Calculated properties

r²SCAN+rVV10 predicts that CsLaO2 [P63/mmc] has a formation energy of -2.87 eV per atom.

r2SCAN predicts that GdHTe [P-6m2] (face: (0 0 1)) has a mean surface energy of the equilibrium shape of 0.79 J/m², a flatness of the equilibrium shape of 1, an elongation of the equilibrium shape of 1.03, a sphericity of the equilibrium shape of 0.93, a formation energy of a 5 nm particle of -1.206 eV per atom and a share of the equilibrium shape on {0001} of 1 %.

r2SCAN gives L12 ScPd3 a net magnetic moment of 0.00 μB per atom.

r2SCAN gives K2SrBr3Cl [C2] a formation energy of -2.24 eV per atom.

HSE06 predicts that Ag2CdI4 [I-4] has a computed least direct gap of 2.86 eV.

r2SCAN gives Ba3CaTb8Pd4O20 [Pnc2] a volume of 13.9 Å³ per atom.

the study of a defect (r²SCAN, against HSE06's band edges) gives H_i in Rh2O3 [R-3c] a defect's formation energy in mid-gap, under the growth that favours it of 1.95 eV and a formation energy of interstitial H⁺ at the valence-band top of 0.27 eV.

Our DFT code (PBE) predicts that NbN-gated GaN with a 12-monolayer nitride barrier (layer sequence 9×Al, 1×In, 2×Al) and In in channel monolayer 3 at strain ε = −2% (remark: planes in order from the GaN) has a sheet density of 13.2 10¹²/cm², a least buckling of a nitride plane of 0.60 Å, a depth of the electron gas of 6.00 Å and a subband splitting of 1.11 eV.

r2SCAN gives LiSrPd [Immm] a formation energy of -0.34 eV per atom.

Our DFT code (r²SCAN, Freysoldt) predicts that the Ge impurity in Al36Ga12N48 has a (+/−) depth of 0.0634 eV, a correlation energy U of -0.0264 eV and an optical ionisation energy of 1.68 eV.

r2SCAN predicts that BaNi2Ge2 [I4/mmm] has a formation energy of -0.49 eV per atom.

r2SCAN gives Mg3Pd2Hg [P4/mmm] a formation energy of -0.56 eV per atom.

r2SCAN predicts that ScIr4In4 [R-3m] has a volume of 18.2 Å³ per atom.

band alignment in G0W0 (on r²SCAN's bands) predicts that the (0 0 1) BiTiO3Br surface [C2/m] has an ionisation energy by G0W0 of 7.99 eV and an electron affinity by G0W0 at the most stable face of 3.93 eV.

HSE06 gives rock-salt KF a computed band gap of 8.39 eV. Experimentally, KF (Fm-3m) has a band gap of 10.7 eV (rocksalt).

r²SCAN+rVV10 gives Rb2LiBi [Cmcm] a volume of 40.5 Å³ per atom.

PBE predicts that the (1 1 0) Li2IrGa surface [F-43m] has a work function of 3.76 eV.

RPBE predicts that the (1 1 2) TiCuGe2 surface [P4/nmm] has an adsorption energy of whole NH3 in RPBE of -0.79 eV.

r2SCAN gives BaMgAg2 [Cmcm] a density of 5.63 g/cm³, a cohesive energy of 2.61 eV/atom and a states at Fermi level of 0.418 per eV per atom.

r2SCAN predicts that Ho2LuNi2 [C2/m] has a formation energy of -0.36 eV per atom.

r²SCAN+D4 gives ThTeF2 [Pmma] a volume of 23.2 Å³ per atom.

PBE predicts that B1 InSe has a density of 6.19 g/cm³, an energy above competing phases of 91 meV/atom, a cohesive energy of 2.90 eV/atom and a states at Fermi level of 0.54 per eV per atom. Experiment gives InSe (phase not stated) a density of 5.55 g/cm³.

r²SCAN+rVV10 predicts that the (0 0 1) Zr3V2As3 surface [P4/nmm] has a surface energy of 0.72 J/m².

r²SCAN+rVV10 gives Pt3Pb2 [P-3m1] a computed band gap of 0.00 eV.

VASP (PBEsol) predicts that diamond (C), doped with 10^18.5 cm⁻³ B, grown at 1000 °C with 10^−1 bar of hydrogen, annealed at 600 °C (remark: hydrogen from H2 or its compound with the anion, whichever gives it the lower chemical potential) has a log10 of the holes per cm³ of 17.19 and a supersaturation of -0.283 eV.

r²SCAN+rVV10 predicts that the (102) surface of Y2CuO2I3 [P21/m] has a surface energy of 0.48 J/m².

r²SCAN+rVV10 gives Sn2GeS6 [P-31m] a net magnetic moment of 0.00 μB per atom.

r²SCAN+rVV10 gives LiAgI2 [R-3m] a density of 5.58 g/cm³, an energy above competing phases of 22 meV/atom and a cohesive energy of 2.72 eV/atom.

r2SCAN predicts that Li4ZnBeO4 [I-42m] has a net magnetic moment of 0.00 μB per atom.

r²SCAN+rVV10 gives CsNbO3 [P-1] an energy above competing phases of 14 meV/atom.

r²SCAN+rVV10 predicts that the (11-20) GaNbN2 surface [R3m] has a semilocal ionisation energy of 3.76 eV and a semilocal electron affinity of 3.44 eV.

r2SCAN gives Ni3As2Se2 [P-3m1] a net magnetic moment of 0.00 μB per atom.